When SiOC(CF$_3$)(CHC(CF$_3$)(O)) adsorbed on the Rh (100) facet is calculated with r2SCAN+rVV10//rev-vdW-DF2 (remark: the same calculation in rev-vdW-DF2 missed its lab check), the formation energy with respect to gaseous H$_2$O, CH$_4$, SiH$_4$, HF and H$_2$ is 6.11 eV. We ran HSE06 (relaxed in HSE06) on interstitial H in amorphous In-Mg-Zn oxide (In:Mg:Zn = 3:1:2) (mean over sites, Fermi level at the conduction band minimum, against ½H2) (remark: a learned potential made the glass; not checked against measurements) and found that its E^f (q = +1) is -0.80 eV and its energy of formation at charge -1, taking only the hydride form for charge -1 is 1.11 eV. We ran RPBE//rev-vdW-DF2 on C2 on the (001) face of Al/Cu-terminated η2-CuAl in the b < c < a setting (remark: the same calculation in rev-vdW-DF2 missed its lab check) and found that its formation energy (reference species: CH$_4$(g), H$_2$(g)) is 4.58 eV. When interstitial hydrogen close to the interface of SiO$_2$ with the (11$\bar{2}$0) face of 4H-SiC (a-SiO$_2$, 2.2 Å from interface 1, bonding 1 O (charge +1) / 1 O (charge -1), E$_F$ = E$_v$ of 4H-SiC, vs. the H$_2$ molecule) is calculated with HSE (remark: one site in one model; the defect moves or rebonds away from this site; the H stays a proton, with its electrons on the stack's own atoms; not checked against measurements), the defect formation energy E$_f$ for q = 0 is -0.37 eV. We ran rev-vdW-DF2 on IrCp adsorbed on Ir(100) (remark: this method missed its lab check) and found that its formation energy E$_f$ with respect to solid iridium and gaseous CH$_4$ and H$_2$ is 3.89 eV. When Mo on Si's site near the interface of amorphous SiO2 on monolayer MoS2 (3.1 Å into the amorphous SiO2 from interface 2, at a site bonded to 4 O, Fermi level at the VBM of monolayer MoS2, against bcc Mo and Si) is calculated with HSE06+D3(BJ) (remark: one site in one model; includes a wider rearrangement of the stack; a hybrid's energy for a metal is a doubtful reference; not checked against measurements), the defect formation energy E$_f$ for q = 0 is 4.28 eV. We ran rev-vdW-DF2 on atomic H adsorbed on δ-Ni$_2$Si(100) (indexed with b < a < c, Ni termination) pre-dosed to 13.4 Si per nm² (periodic surface cell of 1.05 square nanometres) (remark: this method missed its lab check on clean surfaces; the surface itself rearranges) and found that its E$_{form}$ (ref. H$_2$(g)) is -0.67 eV and its ΔE$_{ads}$ relative to the clean surface (positive = weaker adsorption) is -0.40 eV. When Al(CH$_3$)$_2$ adsorbed on the CH$_3$-precovered (7.9 nm⁻²), Al/Rh-terminated RhAl(110) surface (periodic surface cell of 1.01 square nanometres) is calculated with RPBE//rev-vdW-DF2 (remark: the same calculation in rev-vdW-DF2 missed its lab check on clean surfaces), the formation energy E$_f$ with respect to solid aluminum and gaseous CH$_4$ and H$_2$ is 2.55 eV and the ΔE$_{ads}$ relative to the clean surface (positive = weaker adsorption) is 1.93 eV. We ran rev-vdW-DF2 on COOH adsorbed on the Si/Ti-terminated Ti$_5$Si$_3$(0001) surface (remark: this method missed its lab check; the program warned about an electronic state) and found that its formation energy (gas-phase references: H$_2$O, CH$_4$, H$_2$) is -0.01 eV. When a Ga-site vacancy close to the interface of SiO$_2$ on the polar GaN faces (3.9 Å into the GaN from interface 2, the N face, (000-1), of GaN against SiO2, at a site bonded to 4 N, Fermi level at the VBM of GaN, against α-Ga) is calculated with HSE (remark: one site in one model; a hybrid's energy for a metal is a doubtful reference; not checked against measurements), the defect formation energy E$_f$ for q = 0 is 7.76 eV, the defect formation energy E$_f$ for q = -1 is 9.07 eV and the defect formation energy E$_f$ for q = -2 is 10.84 eV. We ran r²SCAN on a Ga vacancy near the interface of Si3N4 on the polar faces of Al0.25Ga0.75N (5.8 Å into the Al0.25Ga0.75N from interface 1, the metal face, (0001), of Al0.25Ga0.75N against Si3N4, at a site bonded to 4 N, Fermi level at the VBM of Al0.25Ga0.75N, against α-Ga) (remark: one site in one model; not checked against measurements) and found that its defect formation energy E$_f$ for q = 0 is 7.44 eV, its defect formation energy E$_f$ for q = -1 is 8.57 eV, its defect formation energy E$_f$ for q = -2 is 10.05 eV and its defect formation energy E$_f$ for q = -3 is 12.01 eV. When a vacant Si site near the interface between a SiO$_2$ overlayer and Si$_{0.5}$Ge$_{0.5}$(001) constrained to the in-plane lattice of Si (distance 4.9 Å into Si$_{0.5}$Ge$_{0.5}$ from interface 1, 2 Ge + 2 Si coordinated site, E$_F$ at VBM of Si$_{0.5}$Ge$_{0.5}$, elemental Si reference) is calculated with r²SCAN (remark: one site in one model; a nearby site is lower; a lower state of another sort isn't counted; a broken-symmetry spin state; not checked against measurements), the defect formation energy E$_f$ for q = 0 is 3.19 eV. When the oxygen vacancy near the interface between Al$_2$O$_3$ and In-terminated InAs(001) (1.1 Å into the amorphous Al2O3 from interface 2, the lower cation-terminated (001) face of InAs against Al2O3, at a site bonded to 2 Al + 1 In, Fermi level at the VBM of InAs, against O2 molecules) is calculated with HSE (remark: one site in one model; not converged with the cell's size; not checked against measurements), the defect formation energy E$_f$ for q = +1 is 4.08 eV. We ran rev-vdW-DF2 on SiClN(CH$_3$)$_2$(ads) on HfSi(210) (Si-term., b < c < a) (remark: this method missed its lab check) and found that its formation energy with respect to gaseous CH$_4$, NH$_3$, SiH$_4$, HCl and H$_2$ is -0.86 eV. When interstitial H near the interface of amorphous SiO2 on β-Ga2O3(-201) (1.6 Å into the amorphous SiO2 from interface 2, bonded to 1 O at charge +1, bonded to 1 Ga at charge -1, Fermi level at the VBM of β-Ga2O3, against H2 molecules) is calculated with HISS (remark: one site in one model; the H stays a proton, with its electrons on the stack's own atoms; not checked against measurements), the defect formation energy E$_f$ for q = 0 is 2.11 eV. We ran RPBE//rev-vdW-DF2 on adsorbed NH$_2$NH on Mo(321) with preadsorbed CO at 9.0 per nm² (periodic surface cell of 1.11 square nanometres) (remark: the same calculation in rev-vdW-DF2 missed its lab check on clean surfaces; the layer rearranges into a higher form than its reference, and a lower one may exist; the layer has a lower arrangement that the search missed; the search may have missed a lower arrangement of the layer) and found that its formation energy (reference species: NH$_3$(g), H$_2$(g)) is 1.23 eV and its ΔE$_{ads}$ relative to the clean surface (positive = weaker adsorption) is 0.69 eV.